monoclinic Zn2Zr3O8 (No. 12)
functional: SevenNet-l3i5 (machine-learned potential)
remark: without LO-TO splitting
maximum zone-center phonon frequency (no LO-TO splitting): 635 cm-1

orthorhombic Pd3In2 (No. 70)
functional: SevenNet-l3i5 (machine-learned potential)
remark: without LO-TO splitting
maximum zone-center phonon frequency (no LO-TO splitting): 211 cm-1